Calculated properties

crystal & space group & theory & volume [A^3/atom] \\
\hline
monoclinic MgZnPbSnTe4 & #10 & r2SCAN meta-GGA & 29 \\